crystal & space group & case & lab value & method & theoretical electronic band gap [eV] \\
\hline
alpha-cristobalite SiO2 & P41212 & +1% biaxial strain in the (001) plane, other dimensions held & unstrained SiO2 (quartz, P3121): band gap 9.0 eV (approximate) & evGW0@PBEsol & 9.0 \\
zircon-type YVO$_{4}$ & - & at p = 6 GPa & YVO4 (I41/amd) at ambient pressure: band gap 3.5 eV (host of activated phosphor) & DFT-HSE06 & 4.5 \\